- CdZnSnGeO<sub>6</sub> (space group No. 146): DFT-PBE ΔH<sub>mix</sub> relative to CdZnSn<sub>2</sub>O<sub>6</sub> (R3) and CdZnGe<sub>2</sub>O<sub>6</sub> (R3) 15.72 meV per atom
- Cd<sub>2</sub>Zn<sub>2</sub>Sn<sub>3</sub>GeO<sub>12</sub> (space group No. 146): SCAN (remark: doubtful: it includes the strain energy of another functional's geometry) ΔH<sub>mix</sub> relative to CdZnSn<sub>2</sub>O<sub>6</sub> (R3) and CdZnGe<sub>2</sub>O<sub>6</sub> (R3) 9.817 meV per atom